[B2GP-PLYP-D3(BJ)//ωB97X-D3(BJ)] gaseous Mo(NMe2)⁻, quintet, anion of: (dimethylamido)molybdenum (remark: spin-contaminated): quintet → septet electronic energy change ΔE_el = 0.28 eV
[harmonic transition-state theory on RPBE//rev-vdW-DF2] decomposition of adsorbed C6H6 to an adsorbed CCHCHCHCHCH ring and an adsorbed hydrogen atom on Ru(0001): log₁₀ of the forward rate constant k_f (s⁻¹) at 200 °C = 4.7, log₁₀ of the forward rate constant k_f (s⁻¹) at 300 °C = 6.1, log₁₀ of the forward rate constant k_f (s⁻¹) at 400 °C = 7.2, log10 of the reverse reaction rate per site in s⁻¹ at unit coverages and 300 °C = 8.4, log10 γ at 300 °C, γ = reaction probability per gas-surface collision = -4.6
[r2SCAN on r2SCAN+rVV10 geometries] amorphous Al2O3 surface with OH at an areal density of 7.2 nm⁻², Cl atom (in Cl2Si; bonded to Si; one of 2 alike) of reacted SiCl2 (turned into Cl2HOSi (with OH from the slab, on Al)), surface coverage 0.90 nm⁻² (remark: one small patch, and a learned potential made the glass; the surface is metastable, as it has a lower form; other products may be lower): Q_Bader of Cl (ground state) = -0.77 e, Bader charge on Cl in the core-hole state, including the charge of the hole = 0.01 e, number of electrons gained by the adsorbate on core-hole formation from Bader analysis, which overestimates the charge transfer = 0.17, highest minus lowest initial-state Cl 2p3/2 core-level shift (CLS) among like atoms = 0.24 eV
[DD-PBE0 on HSE06 geometries] beta-gallium sesquioxide (C2/m), aluminum–oxygen complex (Al(Ga)–O(i)), charge +1, spin 1/2, on the Ga site with 6 O at a mean 2.00 Å, about C1 symmetry, nucleus: O with 1 O at 1.31 Å and 2 Ga at 2.06 Å, part of the defect, 1.31 Å from the atom with the most spin: a_iso(¹⁷O) = -44.1 MHz, ¹⁷O dipolar hyperfine coupling T (A∥ = a_iso + 2T) = -76.0 MHz, ¹⁷O quadrupole coupling constant = -13.3 MHz, N↑ − N↓ in the atom's Voronoi cell = 0.412 electrons
[PBEsol] tetragonal-phase HfO2 with space group P42/nmc, in-plane lattice fixed to the polar phase's (011) plane at +3% biaxial strain, most stable orientation of this phase (remark: the same calculation in r2SCAN+rVV10 missed its lab check; the tetragonal cell is distorted, and is tetragonal only on average): energy above the polar Pca2_1 film = 50.5 meV per formula unit
[r2SCAN+rVV10] HfO2 (polar orthorhombic, No. 29) doped with Gd and Ta on 6.25% and 6.25% of the cation sites respectively, zero pressure, one Hf28Gd2Ta2O64 SQS: mean Born charge of gadolinium = 4.05 e, mean Born charge of hafnium = 5.22 e, mean Born charge of tantalum = 6.19 e, mean Born charge of oxygen = -2.60 e
[PBEsol (partly with r2SCAN force constants) + T-matrix and Boltzmann transport] cubic boron monoarsenide, titanium incorporated on the boron sublattice (Ti(B)), neutral, 1 unpaired electron, Ti relaxed off the site, like an interstitial beside a vacancy, 1e20 defects/cm³, 300 K, relaxation-time approximation (remark: the same calculation in r2SCAN missed its lab check; leaves out scattering by the defect's spin or reorientation; rough, as its electronic state depends on the k-points; sensitive to a small gap between the defect's levels): phonon frequency at 50% cumulative lattice thermal conductivity = 1.1 THz, phonon mean free path (MFP) at which cumulative κ reaches 50% of the total = 2400 nm
[rev-vdW-DF2] clean Mo(110) surface, band of the C-C stretch of CH3 bonded to C (mixed with the rock of CH3 bonded to C; skeletal bend at S bonded to C and three Mo; one mode per cell) at the reacting site after the step EtSH → SEt* + H* (EtSH dissociates at a bond to H), A_cell = 1.1 nm² (remark: such values missed their lab check in r2SCAN+rVV10; the product may have lower forms): harmonic normal-mode frequency = 1031 1/cm
[ωB97M-V//ωB97X-D3(BJ)] TaO2H⁺(g) dissociating from its rearranged geometry to Ta(O)H⁺(g) and O(g) (remark: not checked against measurements; a ground state's spin is unsure): D(0 K) = 7.01 eV
[r2SCAN+rVV10] Ge-substituted Pca2₁ ZrO2, 6.25% of cation sites, (111)-oriented film, ε = +2% (biaxial), one Zr30Ge2O64 special quasirandom structure, monodomain, x1 along the long cell axis, x3 along P referenced to fluorite (remark: not checked against measurements; the polar phase is strongly distorted): elastic constant C11 = 240 GPa, elastic constant C22 = 355 GPa, elastic constant C33 = 367 GPa, elastic constant C23 = 121 GPa, elastic constant C13 = 66 GPa, elastic constant C12 = 89 GPa
[r2SCAN] RuAl (Pm-3m), Ar trapped at a vacancy of Ru, Ar next to 8 Al and 6 Ru (remark: not checked against measurements; the small cell strains the interstitial, raising its energy): binding energy of interstitial argon to the vacancy excluding ZPE (positive for attraction) = 5.96 eV, E_b of interstitial Ar to the vacancy (with ZPE, E_b > 0 for attraction) = 5.98 eV
[harmonic transition-state theory on rev-vdW-DF2] CH3CH2OH* + F* -> CH3CH2O* + HF* on Rh (111) (remark: this method missed its lab check on barriers; a lower minimum lies just before the saddle): common logarithm of the rate constant of the forward reaction in s⁻¹ per site, at 200 °C and unit coverages = 13.0, common logarithm of the rate constant of the forward reaction in s⁻¹ per site, at 300 °C and unit coverages = 13.1, common logarithm of the rate constant of the forward reaction in s⁻¹ per site, at 400 °C and unit coverages = 13.1